Computed values

With r2SCAN on HSE06 geometries, we obtain for a hafnium–carbon defect pair ($\mathrm{Hf_{Zr}}$–$\mathrm{C_{O}}$) in monoclinic zirconium(IV) oxide (space group P2$_1$/c) (charge -1, spin 1/2, on the O site with 4 Zr at a mean 2.21 Å, about C1 symmetry, nucleus: O with 4 Zr at 2.13 to 2.32 Å, 2.7 Å from the atom with the most spin) (remark: this charge is never the stable one; in a test radical the isotropic part was over 25% off the all-electron value) an isotropic ¹⁷O HFCC of -19.2 MHz and an A$_{dip}$(¹⁷O) (A∥ = A$_{iso}$ + 2A_dip) of -5.70 MHz.

With HSE06, we obtain for a magnesium–iron defect pair ($\mathrm{Mg_{Ga}}$–$\mathrm{Fe_{Ga}}$) in β-gallium sesquioxide (charge -1, spin 5/2, on the Ga site with 6 O at a mean 2.00 Å and the Ga site with 6 O at a mean 2.00 Å, about C1 symmetry, nucleus: O with 1 Ga at 1.81 Å, 1 Fe at 1.89 Å and 1 Mg at 2.04 Å, 1.89 Å from the atom with the most spin) an isotropic ¹⁷O HFCC of -14.4 MHz, an A$_{dip}$(¹⁷O) (A∥ = A$_{iso}$ + 2A_dip) of -2.30 MHz, a ¹⁷O quadrupolar coupling constant C$_Q$ of -3.99 MHz, a η of 0.48, a spin-up minus spin-down electron count in the atom's Voronoi cell of 0.184 electrons and an integrated s spin density inside the atomic PAW sphere of 0.009 electrons.

Calculations on a vacancy of O next to interstitial H in ZrSiO4 (space group I41/amd) (charge -2, spin 1/2, about C1 symmetry, nucleus: O with 1 Si at 1.72 Å and 2 Zr at 2.11 to 2.23 Å, 3.81 Å from the atom with the most spin) with HSE06 yield an isotropic ¹⁷O HFCC of -16.3 MHz, an A$_{dip}$(¹⁷O) (A∥ = A$_{iso}$ + 2A_dip) of -1.78 MHz, a spin-up minus spin-down electron count in the atom's Voronoi cell of 0.013 electrons, an integrated s spin density inside the atomic PAW sphere of 0.002 electrons and a net p-electron spin within the atom's projector augmented-wave sphere of 0.007 electrons.

With HSE06, we obtain for a tungsten–lanthanum defect pair ($\mathrm{W_{Hf}}$–$\mathrm{La_{Zr}}$) in hafnium zirconate (space group Pc) (polar orthorhombic phase, Hf and Zr in alternate (001) planes, charge -2, spin 3/2, about C1 symmetry, nucleus: O with 1 Hf at 2.05 Å, 1 W at 2.11 Å, 1 Zr at 2.18 Å and 1 La at 2.83 Å, 2.11 Å from the atom with the most spin) an isotropic ¹⁷O HFCC of -0.99 MHz, an A$_{dip}$(¹⁷O) (A∥ = A$_{iso}$ + 2A_dip) of 2.00 MHz, a spin-up minus spin-down electron count in the atom's Voronoi cell of 0.111 electrons and a net p-electron spin within the atom's projector augmented-wave sphere of 0.027 electrons.

With DD-PBE0 on HSE06 geometries, we obtain for a vacancy–scandium defect pair ($\mathrm{V_{O}}$–$\mathrm{Sc_{Mg}}$) in magnesium monoxide (charge 0, spin 1/2, about C2v symmetry, nucleus: O with 5 Mg at 2.03 to 2.14 Å and 1 Sc at 2.21 Å, 2.21 Å from the atom with the most spin, mean of 2 alike) an isotropic ¹⁷O HFCC of -7.72 MHz, an A$_{dip}$(¹⁷O) (A∥ = A$_{iso}$ + 2A_dip) of -5.54 MHz, a ¹⁷O quadrupolar coupling constant C$_Q$ of -0.75 MHz and a spin-up minus spin-down electron count in the atom's Voronoi cell of 0.045 electrons.

With r2SCAN on HSE06 geometries, we obtain for an yttrium–carbon defect pair ($\mathrm{Y_{Al}}$–$\mathrm{C_{O}}$) in corundum (aluminum(III) oxide) (charge +1, spin 1/2, about C1 symmetry, nucleus: O with 4 Al at 1.84 to 1.99 Å, 2.49 Å from the atom with the most spin) (remark: a lower, rearranged state exists; in a test radical the isotropic part was over 25% off the all-electron value) an isotropic ¹⁷O HFCC of -25.7 MHz and an A$_{dip}$(¹⁷O) (A∥ = A$_{iso}$ + 2A_dip) of -10.8 MHz.

Calculations on a sulfur–gallium defect pair ($\mathrm{S_{O}}$–$\mathrm{Ga_{Si}}$) in alpha-quartz silicon(IV) oxide (charge +2, spin 1/2, about C1 symmetry, nucleus: O with 2 Si at 1.60 to 1.64 Å, 2.99 Å from the atom with the most spin) with PBEsol on HSE06 geometries yield an isotropic ¹⁷O HFCC of -10.9 MHz, an A$_{dip}$(¹⁷O) (A∥ = A$_{iso}$ + 2A_dip) of -2.47 MHz, a ¹⁷O quadrupolar coupling constant C$_Q$ of -5.37 MHz and a spin-up minus spin-down electron count in the atom's Voronoi cell of 0.017 electrons.

With DD-PBE0 on HSE06 geometries, we obtain for Ti on Hf's site in HfSiO4 (space group I41/amd) (charge -1, spin 1/2, about D2d symmetry, nucleus: O with 1 Si at 1.61 Å, 1 Ti at 2.12 Å and 1 Hf at 2.20 Å, 2.12 Å from the atom with the most spin, mean of 4 alike) an isotropic ¹⁷O HFCC of 5.22 MHz, an A$_{dip}$(¹⁷O) (A∥ = A$_{iso}$ + 2A_dip) of -1.68 MHz, a ¹⁷O quadrupolar coupling constant C$_Q$ of 3.01 MHz and a spin-up minus spin-down electron count in the atom's Voronoi cell of 0.017 electrons.